DFT results

When Hg3NCl3 [Pm] is calculated with SOGGA (remark: doubtful), the formation energy is -0.14 eV per atom.

We ran DFT-PBEsol on VPtTe4 [P-3m1] (remark: doubtful: it includes the strain energy of another functional's geometry) and found that its formation energy is -0.29 eV per atom.

When In3AlAs2Sb2 [P3m1] is calculated with DFT (LDA), the formation energy is -0.16 eV per atom.

When cinnabar-type mercury(II) selenide [P3221] is calculated with DFT (r2SCAN) (remark: doubtful: it includes the strain energy of another functional's geometry), the formation energy is -0.27 eV per atom. Experiment gives HgSe (sphalerite, F-43m) a formation enthalpy of -58.6 kJ/mol.